crystal; symmetry; system; theory; remark; density of states N(E) averaged over approximately EF ± 0.4 eV [states/eV per atom]
YSi3; I4/mmm; Hf substituting for Y (site 1 of 2), 25% Hf; DFT (PBEsol); -; 0.414
Sn3ZnPt4Ca2; #115; Vac_Sn^0 (4-fold site), calculated in a cell of 30 atoms; HSE06 hybrid DFT; -; 0.407
Pt3La3Ge; #2; -; HISS; -; 0.585
Al5Ta4; #139; Vac_Al^0 (next to 8 Al and 4 Ta), calculated in a cell of 27 atoms; r2SCAN+SOC; -; 0.379
PdRu4Ti5; #123; Vac_Pd^0, calculated in a cell of 40 atoms; r2SCAN meta-GGA; -; 0.510
InRh2Zr2; #127; In_Rh^0, calculated in a cell of 30 atoms; BEEF-vdW; -; 0.628
Ru2TaTi; #65; Ni_Ru (site 1 of 2), site fraction 1/12; HISS; -; 0.301
Pd2Ca3Sr2; #2; -; r2SCAN meta-GGA; -; 0.547
Pd5V3; #65; Nb_V (next to 8 Pd and 4 V), site fraction 1/12; r2SCAN+D3(BJ)-ATM; -; 1.019
Al6Ni3CoRu2; #156; -; optB86b-vdW; -; 0.496
GaZnBa; #62; -; r2SCAN meta-GGA; -; 0.642
Al6Cu3Ni2Pt; #99; Ag_Ni (site 1 of 2), site fraction 1/8; MGGAC; -; 0.224
SrAg2BiF8; P-1; neutral Ag vacancy, 36-atom cell; DFT (PBEsol); doubtful: the average over energy may be far from the value at the Fermi level itself, and can even change the other way; 0.406
AlIn2Sc5; #139; Vac_In^0, calculated in a cell of 32 atoms; DFT (PBEsol); -; 1.254
NiZrGe2; #129; -; HSE06 hybrid DFT; -; 0.471
Sc2SbBi; #194; P_Sb, doped with 25% phosphorus; DFT-LDA; -; 0.321